Calculated properties

compound & space group & case & functional & result \\
\hline
Zr$_{2}$TiCu & P4/mmm & (110)-oriented surface, 8.7-Å-thick slab & HSE06 & E$_{vac}$ − E$_{F}$ 3.94 eV \\
CrRh$_{5}$ & P$\bar{6}$2m & (10$\bar{1}$0)-oriented surface, 16.0-Å-thick slab & HSE06 & E$_{vac}$ − E$_{F}$ 4.30 eV \\
BaAl$_{2}$Ge$_{2}$ & I4/mmm & (101)-oriented surface, 4.0-Å-thick slab & PBEsol & near-Fermi-level density of states (DOS, window half-width ≈ 0.2 eV) 0.226 states/eV per atom \\
potassium tribromide & R$\bar{3}$m & (11$\bar{2}$0)-oriented surface, 10.6-Å-thick slab & TASK & conduction band minimum below the vacuum level 3.86 eV \\